Q: What does HSE06 on r²SCAN geometries give for an O atom (bonded to 1 Ga and 3 Zn at 1.87 to 2.18 Å) in amorphous multicomponent oxide with In, Ga and Zn cations in a mole ratio of 1:1:2 (quenched, defect-free, sample ID 4) (remark: such values missed their lab check; a learned potential made the glass; the sign means little, as η is near 1)?
A: The ¹⁷O quadrupolar coupling constant C_Q is 3.70 MHz.

Task: estimate the B2GP-PLYP-D3(BJ)//ωB97X-D3(BJ) result for the gas-phase dissociative electron attachment e⁻ + GeMe2Cl → GeMe2⁻ + Cl (remark: not checked against measurements).
Answer: thermochemical threshold at 0 K 2.65 eV

Task: estimate the PBE0-D3(BJ)//ωB97X-D3(BJ) result for the gas-phase dissociative ionization e⁻ + MoOCl(NH2) → MoCl(NH2) + O⁺ + 2 e⁻ (remark: not checked against measurements; a ground state's spin is unsure).
Answer: thermochemical threshold at 0 K 20.13 eV

Q: What does r²SCAN+rVV10 give for the band of the twist of BH2 bonded to two Ge (one mode per cell) at the reacting site after the step BH3(g) + H* → BH2* + H2(g) (at a surface Ge atom next to Ge) on (2×1) phase of H-covered Si(001) (A$_{cell}$ = 2.4 nm²) (remark: the product may have lower forms)?
A: The harmonic wavenumber is 682 cm^-1 and the harmonic frequency of the deuterated isotopologue (D replacing H) is 493 cm^-1.

Task: estimate the scalar-relativistic r²SCAN result for the Y–W pair (neutral atoms, isolated) (lowest-energy state found, classical scattering from the repulsive branch, as a function of c.m. collision energy) (remark: not checked against measurements).
Answer: σ$_m$ at 100 eV 4.89 Å², σ$_m$ at 300 eV 3.23 Å², σ$_m$ at 1000 eV 1.86 Å² and σ$_m$ at 3000 eV 1.03 Å²

Q: What does HSE06-D3(BJ)//r²SCAN+rVV10 give for the reaction InCl* + 2 F* → In vacancy + InF2Cl(g) at a top In atom (originally bonded to 6 F) on InF3(01-12) (1.17 nm² cell) (remark: not checked against measurements)?
A: The desorption energy (E$_{des}$) of the etch product is 4.58 eV.

Task: estimate the rev-vdW-DF2 result for the NO* → N* + O* step on silicon-terminated C54-TiSi$_2$(111) (remark: not checked against measurements).
Answer: energy of reaction with all species adsorbed separately -3.05 eV

Task: estimate the PBE0-D3(BJ)//ωB97X-D3(BJ) result for the gas-phase dissociative ionization e⁻ + S2F2 → SF⁺ + SF + 2 e⁻ (parent molecule: disulfur difluoride) (remark: not checked against measurements).
Answer: thermochemical threshold at 0 K 13.50 eV

Task: estimate the B2GP-PLYP-D3(BJ)//ωB97X-D3(BJ) result for the gas-phase dissociative electron attachment e⁻ + InMeI2 → InMeI + I⁻ (remark: not checked against measurements).
Answer: thermochemical threshold at 0 K -0.06 eV

Q: What does ωB97M-V//PBE0-D3(BJ) give for the gas-phase reaction SiH3I → SiH3 + I (remark: not checked against measurements)?
A: The Δ$_r$H(298 K) is 300.9 kJ/mol.

Task: estimate the HSE06 result for interstitial fluorine in a monoclinic HfO$_2$(001) stack between Ti$_3$AlC(001) electrodes (2.0 Å from the terminating plane of the electrode at interface 1, density per area 7.5×10¹³ cm⁻²) (remark: one site in one model; includes a false magnetism of the electrode; only its sign was checked against measurements).
Answer: change in electron barrier height, ΔΦ$_B$,n (positive = higher EWF) 0.02 eV

Task: estimate the ωB97M-V/SMD//B3LYP-D4 result for the third intermediate in the aqueous cleavage of the Si-O bond of SiF3-OSiH3 (a cluster model of SiO2) by HF2⁻ (3 further explicit waters, etchant at 1 mol/L, associative path; at this point: adduct).
Answer: WBI of the Si–O bond to the leaving group 0.39, q$_{IAO}$(central Si) 2.00 e and leaving O atom charge (IAO) -0.85 e

Q: What does r²SCAN+rVV10 give for NH2 adsorbed on Mo(110), with half a layer of O in threefold hollows (2×1) (coverage 0.89 per nm², intact) (remark: not checked against measurements)?
A: The E$_{ads}$ (negative for stable adsorption) is -3.53 eV.

Q: What does r²SCAN+rVV10 give for a 2-atom Mo cluster on Ru(0001), with a full layer of H in fcc hollows (lowest-energy isomer located, incl. any surface reaction) (remark: it reacts with the surface, and a lower structure may well be missing)?
A: The min. d(Mo–Mo), intracluster is 2.33 angstrom, the nearest-neighbour distance to surface H is 1.89 angstrom, the Σq_Bader over the cluster atoms is 1.61 e, the total Hirshfeld spin moment of the cluster is 0.0 μ_B and the E$_{adh}$, frozen free-cluster reference (positive = bound) is 6.33 eV.

Q: What does r²SCAN+rVV10 with PBEsol's Born charges and ε∞ give for Be-substituted rocksalt MgO (1 Be_Mg per 16-f.u. cell) ((001) film, 0% epitaxial strain, R3m phase, pseudocubic a ≤ b, monodomain, at constant strain and T = 0 K) (remark: this method missed its lab check; r2SCAN+rVV10 misses the rise in permittivity seen in real (Be,Mg)O films)?
A: The smallest principal value of the zero-frequency dielectric tensor is 9.60, the principal static dielectric constant ε$_2$ (ε$_1$ ≤ ε$_2$ ≤ ε$_3$) is 9.60 and the static dielectric constant ε$_s$ (largest principal component) is 10.2.

Q: What does LC-ωPBE-D3(BJ)/SMD//B3LYP-D4 give for Si-N bond breaking by acid hydrolysis (H$_3$O⁺ in water, Si3N4 cluster model Si(NHSiH$_3$)F$_2$-NHSiH$_3$) (1 M etchant, 3 more waters treated explicitly, associative channel, distinct from the lowest-lying path found) (remark: this method missed its lab check; ωB97M-V's Si-N barriers are far below those from measured etch rates)?
A: The activation free energy at 25 °C (largest rise from the reactants or any earlier minimum) is 62.2 kJ/mol.

Q: What does r²SCAN-D4//ωB97X-D3(BJ) give for the gas-phase dissociative ionization e⁻ + CpH → C5H5 (SMILES [C]1=CCC=C1) + H⁺ + 2 e⁻ (parent molecule: cyclopentadiene)?
A: The thermochemical threshold at 0 K is 18.31 eV.

Task: estimate the a collision-limit estimate on ωB97M-V//PBE0-D3(BJ) result for the gas-phase reaction TeH → Te + H (remark: not checked against measurements; spin-orbit coupling is treated only roughly).
Answer: log10 k$_∞$ (s⁻¹), upper bound, 200 °C -15.1, log10 k$_∞$ (s⁻¹), upper bound, 300 °C -9.8 and log10 k$_∞$ (s⁻¹), upper bound, 400 °C -6.1

Task: estimate the scalar-relativistic Hartree-Fock result for the Kr–Ba pair (neutral atoms, isolated) (lowest electronic state found, relative to the separated-atom limit) (remark: not checked against measurements).
Answer: E$_{int}$ at R = 0.35 Å 7894.0 eV, E$_{int}$ at R = 0.4 Å 5414.6 eV, E$_{int}$ at R = 0.45 Å 3854.0 eV, E$_{int}$ at R = 0.5 Å 2849.6 eV, E$_{int}$ at R = 0.6 Å 1663.8 eV and E$_{int}$ at R = 0.7 Å 1000.5 eV

Q: What does rev-vdW-DF2//r²SCAN+rVV10 give for the ligand transfer F* + Ga(NMe2)3 → NMe2* + GaF(NMe2)2, which hands NMe2 to a top Hf atom (originally bonded to 5 F and 1 O) on amorphous HfO$_2$ with 6.7 F/nm² (A = 1.19 nm² per surface cell) (remark: r2SCAN+rVV10 missed its lab check on barriers; a higher saddle may lie on the way; a lower path may exist; one patch of a glass that a learned potential made; the surface is metastable, as it has a lower form)?
A: The energy barrier from the adsorbed state is 1.75 eV, the energy of the transition state relative to the isolated reactants is -0.27 eV and the backward barrier from the adsorbed product state is 0.47 eV.

Q: What does HSE06 on r²SCAN+rVV10 geometries give for antipolar orthorhombic (Pbca) ZrO$_2$ doped with 6.25 cat.% Ce (Zr$_{30}$Ce$_2$O$_{64}$ SQS supercell, one configuration, matched to the polar phase's (111) plane at 0% biaxial strain, own lowest-energy orientation) (remark: not checked against measurements)?
A: The calculated band gap (counting any defect levels) is 4.1 eV.

Q: What does RPBE ΔSCF on r²SCAN+rVV10 geometries give for an Al atom (bonded to 3 C, and to 3 Cu of the surface) of intact adsorbed AlEt3 on bare (111)-oriented copper surface (1.14 nm⁻² coverage) (remark: not checked against measurements)?
A: The core-level Al 2p3/2 binding-energy shift (relative to Al bonded to 3 C in gaseous AlEt3, after adding the adsorbate-free surface's work function) is -1.92 eV.

Q: What does r²SCAN with semicore states give for an O atom (bonded to 3 Ga at 1.84 to 2.02 Å) in amorphous multicomponent oxide with In, Ga and Zn cations in a mole ratio of 1:2:1 (quenched, defect-free, sample ID 1) (remark: such values missed their lab check; a learned potential made the glass; the sign means little, as η is near 1)?
A: The ¹⁷O quadrupolar coupling constant C_Q is 3.40 MHz.

Task: estimate the PW6B95-D3(BJ)//ωB97X-D3(BJ) result for the gas-phase silylation Rh(hfac)(CO)2 + SiH4 → Rh(SiH3)(CO)2 + Hhfac (Hhfac: hexafluoroacetylacetone (enol), hfac: hexafluoroacetylacetonate) (remark: not checked against measurements).
Answer: Δ$_r$H(298 K) 106.6 kJ/mol